First-principles data

With PET-OMat-S (machine-learned potential), we obtain for AlAu2Zr (P6_3/mmc) (remark: without LO-TO splitting) a highest zone-center phonon frequency of 266 cm-1.
Calculations on Ga2PdCaGe (I4mm) with MACE-MPA-0 (machine-learned potential) (remark: without LO-TO splitting) yield a highest zone-center phonon frequency of 195 cm-1.
With SevenNet-0 (machine-learned potential), we obtain for Ti3NbHfC5 (I4mm) (remark: without LO-TO splitting) a highest zone-center phonon frequency of 659 cm-1.
With PET-OMat-S (machine-learned potential), we obtain for Cd3Zn2Se2Te3 (Imm2) (remark: without LO-TO splitting) a highest zone-center phonon frequency of 189 cm-1.
With SevenNet-0 (machine-learned potential), we obtain for BiNbZr3 (C2/m) (remark: doubtful: it relaxed to a cell whose proportions differ from the given one's by over 8%; without LO-TO splitting) a highest zone-center phonon frequency of 153 cm-1.
Calculations on Cu4Pt3 (R3m) with PET-OMat-S (machine-learned potential) (remark: without LO-TO splitting) yield a highest zone-center phonon frequency of 248 cm-1.
With Stillinger-Weber (force field), we obtain for Zn3Se2Te (I-4m2) (remark: without LO-TO splitting) a highest zone-center phonon frequency of 324 cm-1.
With MACE-MPA-0 (machine-learned potential), we obtain for InFe3 (P6_3/mmc) (remark: without LO-TO splitting) a highest zone-center phonon frequency of 183 cm-1.
With EAM (force field), we obtain for Fe2CoAl (F-43m) (remark: without LO-TO splitting) a highest zone-center phonon frequency of 334 cm-1.
With PET-MAD-S 1.6 (machine-learned potential), we obtain for MoTa2N3 (Pmc2_1) (remark: without LO-TO splitting) a highest zone-center phonon frequency of 727 cm-1.
With DFT-PBEsol, we obtain for Zn2HgSSe2 (Cm) (remark: without LO-TO splitting) a highest zone-center phonon frequency of 299 cm-1.
With DFT-PBEsol, we obtain for Sn2AgLa2 (P4/mbm) (remark: without LO-TO splitting) a highest zone-center phonon frequency of 170 cm-1.
With MACE-MPA-0 (machine-learned potential), we obtain for RhMo4V5 (P4/mmm) (remark: without LO-TO splitting) a highest zone-center phonon frequency of 308 cm-1.
With MACE-MPA-0 (machine-learned potential), we obtain for Cr3Pd2 (I4/mmm) (remark: doubtful: it relaxed to a cell whose proportions differ from the given one's by over 8%; without LO-TO splitting) a highest zone-center phonon frequency of 204 cm-1.
Calculations on MgRhNiIn (F-43m) with DFT-PBEsol (remark: without LO-TO splitting) yield a highest zone-center phonon frequency of 286 cm-1.
Calculations on Co2Rh3Ru (P3m1) with DFT-PBEsol (remark: without LO-TO splitting) yield a highest zone-center phonon frequency of 298 cm-1.